amorphous InGaZnO₄ quenched at 270 K/ps, O atom (bonded to 2 Ga and 1 Zn; to 1 In, 1 Ga and 1 Zn without the defect; 2.47 Å from the defect) at an O vacancy holding one H (charge -1; as H on metal; the missing O was bonded to 1 In, 1 Ga and 1 Zn; nearest metals Zn at 1.6 Å, In at 2.0 Å, Ga at 2.5 Å, Zn at 3.1 Å and Zn at 3.5 Å) by DFT-r2SCAN (remark: not checked against measurements; a learned potential made the glass; it may ionize in a larger cell; metals trap two of the electrons, and in HSE06 such forms are almost never as stable as charge +1; includes a lasting rearrangement of the glass; without the cell's charged background, about 0.2 eV higher per unit of positive charge; with the core hole its sign may differ) -> O 1s binding energy shift without final-state effects, relative to the O average in the defect-free film -0.42 eV, initial-state contribution to the O 1s binding energy shift, referenced to the same atom with no defect present 0.12 eV